Computed values

Ni3Sn [P63/mmc], biaxial ε∥ = -0.8%, (0001) plane / PET-OMAD-S (machine-learned potential) / energy relative to the unstrained cell: 1.552 meV/atom / mean in-plane stress, positive in tension: -2.599 GPa
SnPt3S6Se2 [P3m1] / MACE-MPA-0+D3(BJ) (machine-learned potential) / energy of formation: -0.45 eV per atom
PtNiSi [P4/nmm] / MACE-MPA-0 (machine-learned potential) (remark: without LO-TO splitting) / top optical phonon: 414 cm⁻¹
AgRbK2OI2 [I4mm] / DFT (r2SCAN) / density: 3.721 g/cm³ / mean distance to the nearest neighbour: 2.631 Å / lattice constant a: 5.557 Å / lattice constant c: 15.65 Å / mean distance from the Ag site to its first shell of neighbours: 2.068 Å
layered LiRhO2 [R-3m] / DFT (PBEsol) / lowest optical phonon at the zone centre (negative if imaginary): 146.0 cm⁻¹
Ga3B2NAs4 [R3m] / HISS / computed band gap: 0.00 eV
Na2LaTlI6 [R3], external pressure of 3 GPa / DD-RSH-CAM / computed band gap: 4.19 eV
HfMoZn4 [F-43m] / DFT (r2SCAN) / energy of formation: -0.20 eV per atom